According to DFT-r2SCAN, a substitutional Te impurity at the Se site (TeSe) in tetragonal Pd5InSe [P4/mmm, No. 123] (site fraction 1/4) has a unit-cell parameter a of 4.063 angstrom, a lattice constant c of 7.128 angstrom, an average nearest-neighbor distance at the 8-coordinate dopant site of 2.626 angstrom and a relative change in mean atomic volume of 1.608 %.
According to DFT-r2SCAN, Ta4WTiC6 [P3m1] has a unit-cell parameter a of 3.130 angstrom and a lattice constant c of 15.32 angstrom.
According to DFT-HSE06, orthorhombic Pb2SnSSe2 [Imm2, No. 44] has a unit-cell parameter a of 4.270 angstrom, a lattice parameter b of 6.051 angstrom, a lattice constant c of 12.93 angstrom, a theoretical density of 7.188 g/cm^3, an average nearest-neighbor distance ⟨dNN⟩ of 2.929 angstrom and a smallest interatomic separation of 2.900 angstrom.
According to r2SCAN+D3(BJ), trigonal ZrSnS3Se [P3m1, No. 156] has a unit-cell parameter a of 3.693 angstrom and a lattice constant c of 24.04 angstrom.
At the DFT-r2SCAN level, tetragonal KCuH2 [I-42d, No. 122] shows a unit-cell parameter a of 5.340 angstrom and a lattice constant c of 7.479 angstrom.
At the DFT-r2SCAN level, tetragonal Y6ZnGeN8 [P-42m, No. 111] shows a unit-cell parameter a of 5.106 angstrom and a lattice constant c of 10.10 angstrom.
According to DFT-PBEsol, a substitutional Cd impurity at the Li site (CdLi) in rhombohedral Cs3Li3As2 [R-3m, No. 166] (site fraction 1/12) has a unit-cell parameter a of 6.434 angstrom, a lattice constant c of 22.43 angstrom, an average nearest-neighbor distance at the 2-coordinate dopant site of 2.517 angstrom and a relative change in mean atomic volume of 1.109 %.
At the DFT-r2SCAN level, Mg7Sc [Fm-3m] shows a unit-cell parameter a of 9.036 angstrom.
At the DFT-r2SCAN level, a substitutional P impurity at the B site (PB) in rhombohedral Sr2Pt6BSb [R-3m, No. 166] (site fraction 1/4) shows a unit-cell parameter a of 6.024 angstrom, a lattice constant c of 18.98 angstrom, an average nearest-neighbor distance at the 6-coordinate dopant site of 2.296 angstrom and a relative change in mean atomic volume of 2.859 %.
According to DFT-r2SCAN, a substitutional Fe impurity at the Ni site (FeNi) in monoclinic ZrNi2In5 [C2/m, No. 12] (site fraction 1/8) has a unit-cell parameter a of 6.143 angstrom, a lattice parameter b of 6.142 angstrom, a lattice constant c of 8.533 angstrom, an average nearest-neighbor distance at the 12-coordinate dopant site of 2.851 angstrom and a relative change in mean atomic volume of 0.528 %.
According to DFT-PBEsol, a substitutional Li impurity at the Ni site (LiNi) in tetragonal Pd5Ni2 [I4/mmm, No. 139] (site fraction 1/10) has a unit-cell parameter a of 2.699 angstrom, a lattice constant c of 25.82 angstrom, an average nearest-neighbor distance at the 12-coordinate dopant site of 2.569 angstrom and a relative change in mean atomic volume of 0.044 %.
At the DFT-r2SCAN level, a substitutional Al impurity at the Zn site (AlZn) in rhombohedral SrNiCuZn [R3m, No. 160] (site fraction 1/8) shows a unit-cell parameter a of 4.189 angstrom, a lattice constant c of 15.73 angstrom, an average nearest-neighbor distance at the 6-coordinate dopant site of 2.438 angstrom and a relative change in mean atomic volume of 0.280 %.